Task: estimate the PBEsol result for Y6In5Ga (space group Cmmm, #65).
Answer: cell volume per atom 24.9 Å^3/atom

Q: What does r2SCAN give for Eu2Co3RuSi4 (space group C222, #21)?
A: The cell volume per atom is 15.8 Å^3/atom.